DFT results

At the r2SCAN level, N on O's site in amorphous In-Ga-Zn oxide (In:Ga:Zn = 1:2:1) (at an O site originally bonded to Ga at 1.85 Å, Ga at 1.86 Å, In at 2.22 Å) (remark: a learned potential made the glass; not checked against measurements, and a related check on crystals missed; a single hole may be bound too weakly; one site in one model; includes a lasting rearrangement of the glass) shows an effective correlation energy U of 0.59 eV.
At the HSE06 (relaxed in HSE06) level, interstitial O in non-crystalline In-Ga oxide of metal ratio In:Ga = 1:1 (site relaxing to a peroxide at q = 0, d(O–Ga) = 2.00 Å and d(O–In) = 2.16 Å on the first O, d(O–In) = 2.22, 2.34, 2.53 Å on the second) (remark: a learned potential made the glass; not checked against measurements, and a related check on crystals missed; one site in one model) shows an effective correlation energy U of -0.86 eV.
At the HSE06 (relaxed in HSE06) level, interstitial O in amorphous In-Ga-Zn oxide (In:Ga:Zn = 5:1:6) (mean over sites) (remark: a learned potential made the glass; not checked against measurements, and a related check on crystals missed) shows an effective correlation energy U of -0.86 eV.
According to HSE06 (relaxed in HSE06), interstitial O in non-crystalline In-Zn oxide of metal ratio In:Zn = 1:5 (at a site where it rests at charge 0 as a peroxide ion, with O bonded to In at 2.19 Å, Zn at 2.32 Å, and O bonded to Zn at 1.99 Å, Zn at 2.02 Å, In at 2.34 Å) (remark: a learned potential made the glass; not checked against measurements, and a related check on crystals missed; one site in one model; includes a lasting rearrangement of the glass) has an effective correlation energy U of -0.10 eV.
At the HISS level, an O vacancy near the interface of Al2O3 on Al0.25Ga0.75N(0001) (3.2 Å into the amorphous Al2O3 from interface 2, the N face, (000-1), of Al0.25Ga0.75N against Al2O3, at a site bonded to 3 Al) (remark: one site in one model; includes a wider rearrangement of the stack; not converged with the cell's size; a lower structure may be missing; the same calculation in HSE06 missed its lab check) shows a U_eff = E(q+1) + E(q−1) − 2E(q) at q = +1 of 0.64 eV.
At the r2SCAN level, an intact O$_{2}$ molecule in the interstitial space of amorphous In–Ga–Zn oxide (In/Ga/Zn = 10/1/1) (located by a void, where at net charge 0 it sits as triplet molecular O$_{2}$, one end forming a 2.64 Å In–O bond and the other O free of metal bonds) (remark: a learned potential made the glass; not checked against measurements, and a related check on crystals missed; one site in one model; includes a lasting rearrangement of the glass) shows an effective correlation energy U of -0.19 eV.
According to r2SCAN, a C vacancy near the interface of SiO$_{2}$ on the (0001) and (000-1) faces of 4H-SiC (5.8 Å into 4H-SiC from interface 2 (C face, (000$\bar{1}$), 4H-SiC/SiO$_{2}$), site bonded to 4 Si) (remark: one site in one model; the same calculation in HSE06 missed its lab check) has a U_eff = E(q+1) + E(q−1) − 2E(q) at q = +1 of 0.25 eV, a U_eff = E(q+1) + E(q−1) − 2E(q) at q = 0 of 0.81 eV and a U_eff = E(q+1) + E(q−1) − 2E(q) at q = -1 of 0.05 eV.
According to HSE06 (relaxed in HSE06), O at an interstitial site in amorphous InGaZnO$_{4}$ formed by cooling at 3 K/ps (at a site where it rests at charge 0 as a peroxide ion, with O bonded to Ga at 2.04 Å, Zn at 2.13 Å, In at 2.27 Å, and O bonded to In at 2.16 Å, In at 2.20 Å) (remark: a learned potential made the glass; not checked against measurements, and a related check on crystals missed; one site in one model; includes a lasting rearrangement of the glass) has an effective correlation energy U of -1.17 eV.
At the HSE06 (relaxed in HSE06) level, interstitial O in non-crystalline In-Zn oxide of metal ratio In:Zn = 1:1 (site giving a peroxo group in the 0 state, bound through one O to two In at 2.16 and 2.16 Å and through the other to Zn at 2.01 Å and In at 2.23 Å) (remark: a learned potential made the glass; not checked against measurements, and a related check on crystals missed; one site in one model) shows an effective correlation energy U of -1.11 eV.
At the r2SCAN level, an N vacancy near the interface of Al2O3 on GaN(0001) (1.5 Å into the GaN from interface 1, the Ga face, (0001), of GaN against Al2O3, at a site bonded to 4 Ga) (remark: one site in one model; the defect moves or rebonds away from this site; includes a wider rearrangement of the stack; not converged with the cell's size; the same calculation in HSE06 missed its lab check) shows a U_eff = E(q+1) + E(q−1) − 2E(q) at q = +2 of -0.95 eV.
According to HSE06 (relaxed in HSE06), STHs (O-O peroxide defect, q = +2) in a-Ga-Zn-O (Ga/Zn = 2/1) (on atoms within a few Å of an O site at the VBM, initially bonded to Ga (1.85 Å), Zn (1.91 Å) and Zn (1.94 Å)) (remark: a learned potential made the glass; not checked against measurements, and a related check on crystals missed; one site in one model) has an effective correlation energy U of -0.41 eV.
According to HSE06 (relaxed in HSE06), interstitial O$_{2}$ in amorphous In-Zn-O (In:Zn = 1:3) (at a site beside a void where it rests at charge 0 as a triplet O2 molecule, with O bonded to Zn at 2.23 Å, and O bonded to In at 2.48 Å) (remark: a learned potential made the glass; not checked against measurements, and a related check on crystals missed; one site in one model) has an effective correlation energy U of 0.97 eV.